Simulation summary

Zn2Pd5La5 (C2/m)
functional: r²SCAN+SOC
density of states within about 0.4 eV of the Fermi level: 0.624 states/eV per atom

PtGeSe (Pca2_1)
functional: rMS-RPBEl
remark: doubtful: it includes the strain energy of another functional's geometry
formation energy: -0.53 eV per atom

C40 TaGe2 (P6422), (0001) surface, 6.7 Å film
functional: PET-OMat-S (machine-learned potential)
remark: doubtful
surface energy: 1.51 J/m²

BiSc8SbTe6 (Immm)
functional: r2SCAN meta-GGA
density: 5.850 g/cm³
mean distance to the nearest neighbour: 2.927 Å
lattice constant a: 8.358 Å
lattice constant b: 8.362 Å
lattice constant c: 11.83 Å
mean distance from Sb to its 6 nearest neighbours: 2.881 Å

Hf3Zr5In2Bi2 (Imm2)
functional: DFT (PBEsol)
volume: 22.1 Å³ per atom

Y5Ge3 (Fmmm), As substituting for Ge (9-fold site), 1 in 12
functional: DFT (PBEsol)
density of states within about 0.4 eV of the Fermi level: 1.044 states/eV per atom

In2BP3 (I-4m2), (100) surface, 3.7 Å film
functional: r2SCAN meta-GGA
electron affinity: 4.01 eV

Cd2SeS (Cmmm)
functional: r2SCAN meta-GGA
bulk modulus: 52 GPa

rock-salt InN (Fm-3m), Br substituting for N, 1 in 16
functional: DFT (PBEsol)
substitution energy: 2.58 eV

Ga3NiRh2 (P4/mmm)
functional: SG4
density of states within about 0.2 eV of the Fermi level: 0.507 states/eV per atom

Ru5Nb3Ti2 (C2/m), (100) face, 12.9 Å slab
functional: HSE06 hybrid DFT
work function: 4.06 eV

Cd5MgTe6 (R3), neutral Va_Te (site 1 of 4), 24-atom host supercell, chemical potentials taken from the elemental phases
functional: DFT (PBEsol)
formation energy: 2.67 eV

Ag2RuSc3 (P4/mmm), neutral Va_Ru, 24-atom simulation cell
functional: r2SCAN meta-GGA
density of states within about 0.4 eV of the Fermi level: 0.731 states/eV per atom

Ga2In3P5 (Imm2)
functional: DFT (PBEsol)
bulk modulus: 73 GPa

wolframite-type magnesium tungstate, (001) face, 7.4 Å slab
functional: LAK
electron affinity: 4.07 eV

SnY2C (R-3m), (11-20) face, 7.2 Å slab
functional: HSE06 hybrid DFT
work function: 2.16 eV

GaIn2Te3 (C2/m), (100) face, 6.4 Å slab
functional: DFT (PBEsol)
surface energy: 0.43 J/m²

PtCo (P4/nmm), (101) face, 10.0 Å slab
functional: r2SCAN meta-GGA
mean distance to the nearest neighbour: 2.470 Å
distance between the film's outermost nuclei: 8.879 Å
shortest distance between two atoms: 2.330 Å

Pd3ZrSc2 (P4/mmm), neutral B_i, 24-atom simulation cell
functional: r2SCAN meta-GGA
largest shift of a host atom: 0.314 Å

Ag3BrI2 (Imm2)
functional: DFT (PBEsol)
hole mass (harmonic mean over directions): 0.401 m_e
shear modulus (Hill average): 5.64 GPa
Young's modulus (Hill average): 16.05 GPa
Poisson's ratio (Hill average): 0.423
longitudinal speed of sound in a polycrystal: 2.721 km/s

PtZrS3Te (P3m1)
functional: rev-vdW-DF2
elastic constant C33: 35.48 GPa
elastic constant C44: 13.81 GPa
Poisson's ratio (Hill average): 0.237

CaSi3 (I4/mmm), Mg_Ca (17-fold site), sublattice concentration 1/16
functional: AM05
remark: doubtful: it includes the strain energy of another functional's geometry
substitution energy: 1.64 eV

Hf6PtTe2 (P31m), neutral Te-on-Hf antisite (11-fold site), 27-atom cell
functional: r2SCAN meta-GGA
mean outward shift of the defect site's first shell of neighbours: 0.026 Å
largest shift of a host atom: 0.358 Å

GaInBP3 (Cm), neutral H_i, 36-atom host supercell, chemical potentials taken from the elemental phases
functional: MACE-MPA-0 (machine-learned potential)
formation energy: -0.05 eV

BaIr2BP (I4mm), Ga substituting for B, 1 in 5
functional: PET-OMAD-S (machine-learned potential)
substitution energy: -0.23 eV

YNaK2I6 (R3), Te_I (site 2 of 2), sublattice concentration 1/18
functional: DFT (PBEsol)
net spin moment of the cell: 1 μB
largest spin moment on one atom: 0.522 μB

CoFe7 (P-6m2), Mn_Fe (site 2 of 4), 14.3% Mn substitution
functional: DFT (PBEsol)
remark: doubtful: the cells may be in different spin or electronic states, so their differences needn't come from the stated change
density of states within about 0.4 eV of the Fermi level: 1.340 states/eV per atom

MoHf2SnS8 (C2/m), neutral Va_S (next to 2 Hf and 1 Sn), 24-atom simulation cell
functional: r²SCAN+SOC
density of states within about 0.4 eV of the Fermi level: 0.370 states/eV per atom

SnGe3 (Cm), P substituting for Ge (site 4 of 12), 1 in 36
functional: DFT (PBEsol)
density of states within about 0.4 eV of the Fermi level: 0.133 states/eV per atom

RbCuMnTe2 (F222)
functional: PET-OMat-S (machine-learned potential)
volume: 29.9 Å³ per atom

Na3HgF6 (R3), Au substituting for Hg, 1 in 4
functional: PET-OMat-S (machine-learned potential)
substitution energy: -0.23 eV

GeSiCSn (Pm), neutral Sn vacancy (site 2 of 2), 32-atom cell, from the pure elements
functional: PET-OMat-S (machine-learned potential)
formation energy: 0.00 eV